First-principles data

| Crystal | Space group | System | Functional | Remark | Weakest principal phosphorus-31 hyperfine coupling [MHz] | Median-magnitude eigenvalue of A(³¹P) [MHz] | Largest-magnitude eigenvalue of A(³¹P) [MHz] |
|---|---|---|---|---|---|---|---|
| 4H-SiC | P6_3mc, #186 | vanadium on the Si site neighboring P on the C site, 4H polytype, charge +1, spin 1/2, on the quasi-cubic site of C and the quasi-cubic site of Si, about Cs symmetry, nucleus: P with 3 Si at 2.17 Å and 1 V at 2.31 Å, part of the defect, 2.31 Å from the atom with the most spin | HSE06 | the isotropic part lacks core polarization | -78.6 | -78.7 | -88.3 |